Q: What does PBEsol on HSE06 geometries give for Rh on Si's site in 4H-SiC (P63mc) (4H polytype, charge 0, spin 1/2, on the hexagonal site of Si, about Cs symmetry, nucleus: C with 4 Si at 1.88 to 1.89 Å, 4.77 Å from the atom with the most spin, mean of 2 alike)?
A: The ¹³C Fermi contact term a is 12.0 MHz, the ¹³C anisotropic hyperfine parameter b (A∥ = a + 2b) is 1.48 MHz and the N↑ − N↓ in the atom's Voronoi cell is 0.015 electrons.

Q: What does DD-PBE0 on HSE06 geometries give for the (Al_C + V_C) complex in C (Fd-3m) (charge -1, spin 1, about D3d symmetry, nucleus: C with 4 C at 1.51 to 1.55 Å, 1.51 Å from the atom with the most spin, mean of 12 alike)?
A: The ¹³C Fermi contact term a is -2.85 MHz, the ¹³C anisotropic hyperfine parameter b (A∥ = a + 2b) is 0.85 MHz and the N↑ − N↓ in the atom's Voronoi cell is 0.007 electrons.